Calculated properties

Calculations on a surface Ru atom (bonded to 9 Ru, and to Cl of the adsorbate; 1.2 Å below the adsorbate-free surface's top heavy atom; one of 3 alike) beside reacted SiMeCl3 (split into CH3ClSi (on O and Ru) and 2 × Cl (on Ru)) on 0.25 ML O(hcp)/Ru(0001)-(2×2) (at a coverage of 0.99/nm²) with r2SCAN ΔSCF on r2SCAN+rVV10 geometries (remark: its lab check passed, but had no case like this; other products may be lower) yield a BE(Ru 3d5/2) relative to the Fermi edge with single-line experimental calibration of 279.68 eV, a Ru 3d5/2 chemical shift referenced to the substrate's own Ru 3d5/2 line of -0.31 eV, a ΔBE_initial(Ru 3d5/2) vs. substrate peak of -0.23 eV and a final-state component of the Ru 3d5/2 CLS (referenced to the substrate line) of -0.08 eV.